{"compound": "monoclinic Ga5AlAsSb5", "space_group": "Pm, no. 6", "system": "neutral aluminum on the gallium site (Al_Ga) (site 1 of 5), 24-atom cell, from the pure elements", "method": "HSE06", "remark": "doubtful: it includes the strain energy of another functional's geometry", "E_f [eV]": -0.12}
{"compound": "monoclinic MgZn7SSe7", "space_group": "Cm, no. 8", "system": "neutral selenium vacancy defect (Vac_Se) (site 5 of 5), 32-atom cell, from the pure elements", "method": "HSE06", "remark": "doubtful: it includes the strain energy of another functional's geometry", "E_f [eV]": 3.75}
{"compound": "Mg3Sn2ZnO6", "space_group": "Pm", "system": "neutral Sn vacancy (site 1 of 2), 24-atom cell, from the pure elements", "method": "rev-vdW-DF2", "remark": "doubtful: it includes the strain energy of another functional's geometry", "E_f [eV]": 1.93}
{"compound": "AgIn2Ga9", "space_group": "P4/mmm", "system": "neutral Ga vacancy (site 2 of 4), 24-atom cell, from the pure elements", "method": "MACE-MPA-0 (machine-learned potential)", "E_f [eV]": 0.05}
{"compound": "monoclinic YScN2", "space_group": "C2/m, no. 12", "system": "neutral nitrogen vacancy defect (Vac_N) (next to 1 Sc and 5 Y), 32-atom cell, from the pure elements", "method": "HSE06", "remark": "doubtful: it includes the strain energy of another functional's geometry", "E_f [eV]": 3.55}
{"compound": "Cd5ZnS2Te4", "space_group": "P1", "system": "neutral O interstitial, 24-atom cell, from the pure elements", "method": "HSE06", "E_f [eV]": -0.22}
{"compound": "orthorhombic HgZnSTe", "space_group": "I212121, no. 24", "system": "neutral native sulfur interstitial (S_i), 32-atom cell, from the pure elements", "method": "PET-OMat-S (machine-learned potential)", "E_f [eV]": 1.05}
{"compound": "trigonal In6Ga2Te3Se5", "space_group": "P3m1, no. 156", "system": "neutral selenium vacancy defect (Vac_Se) (site 4 of 5), 48-atom cell, from the pure elements", "method": "PET-OMat-S+D3(BJ) (machine-learned potential)", "E_f [eV]": 2.39}
{"compound": "monoclinic SrAsH", "space_group": "P21/m, no. 11", "system": "neutral arsenic vacancy defect (Vac_As), 48-atom cell, from the pure elements", "method": "r2SCAN+D3(BJ)-ATM", "remark": "doubtful", "E_f [eV]": 2.24}
{"compound": "monoclinic Sc2Se3", "space_group": "C2/c, no. 15", "system": "neutral selenium vacancy defect (Vac_Se) (site 2 of 2), 30-atom cell, Se-rich", "method": "HSE06", "remark": "doubtful: it includes the strain energy of another functional's geometry", "E_f [eV]": 4.18}
{"compound": "cubic Ti3AuH3", "space_group": "Pm-3n, no. 223", "system": "neutral interstitial carbon (C_i), 28-atom cell, from the pure elements", "method": "HSE06", "remark": "doubtful: it includes the strain energy of another functional's geometry", "E_f [eV]": 2.16}
{"compound": "trigonal Pt5Se9Te", "space_group": "P3m1, no. 156", "system": "neutral selenium on the platinum site (Se_Pt) (site 3 of 5), 60-atom cell, from the pure elements", "method": "HSE06+D3(BJ)", "remark": "doubtful: it includes the strain energy of another functional's geometry", "E_f [eV]": 2.05}
{"compound": "Hf6C3N2O", "space_group": "P-1", "system": "neutral N vacancy, 36-atom cell, from the pure elements", "method": "HSE06", "remark": "doubtful: it includes the strain energy of another functional's geometry", "E_f [eV]": 3.29}
{"compound": "monoclinic MgPd4Sb", "space_group": "C2/m, no. 12", "system": "neutral magnesium vacancy defect (Vac_Mg), 36-atom cell, from the pure elements", "method": "PET-OMat-S (machine-learned potential)", "E_f [eV]": 2.07}
{"compound": "tetragonal TiFe2Al", "space_group": "P4/mmm, no. 123", "system": "neutral interstitial oxygen (O_i), 32-atom cell, from the pure elements", "method": "r2SCAN+rVV10", "remark": "doubtful: it includes the strain energy of another functional's geometry", "E_f [eV]": -2.74}
{"compound": "monoclinic Cd5Zn3Se8", "space_group": "Cm, no. 8", "system": "neutral cadmium on the zinc site (Cd_Zn) (site 1 of 3), 32-atom cell, from the pure elements", "method": "BEEF-vdW", "remark": "doubtful: it includes the strain energy of another functional's geometry", "E_f [eV]": 0.31}